DFT results

HSE06 run on MgZnS2 (Pnma), (010) surface, 7.3 Å film (remark: doubtful: the cells may differ in a second way, such as a distortion that only some of them made, so their differences needn't come from the stated change) finished: electron affinity (EA) = 3.0 eV
RS-DDH run on Hf2Sn2S7Se (P3m1), neutral missing Sn atom (next to 3 S and 3 Se), 36-atom cell finished: theoretical maximum bandgap in the neighbourhood of the Fermi energy = 1.266 eV, theoretical ε(lowest unoccupied) − ε(highest occupied) = 1.266 eV
LDA run on Mg4Y5Ag (P4/mmm) finished: average DOS within approximately ±0.4 eV of the Fermi level = 1.046 states/eV per atom
GAM run on Co6NiCu5 (Pm), Mn replacing Co (site 3 of 6), 1 in 12 finished: average DOS within approximately ±0.4 eV of the Fermi level = 1.007 states/eV per atom, near-EF spin polarization = -70.57 %, net μ_spin per cell = 24.56 μB, maximum local spin moment = 3.534 μB